Calculated properties

Task: estimate the DFT-r2SCAN result for K2HSeI in P21/m.
Answer: average ε∞ 2.829 and n_avg (long-wavelength limit, mean over directions) 1.682

Q: What does SOGGA11 give for monoclinic Sn2TaNbO7 in No. 8?
A: The average ε∞ is 6.358 and the n_avg (long-wavelength limit, mean over directions) is 2.522.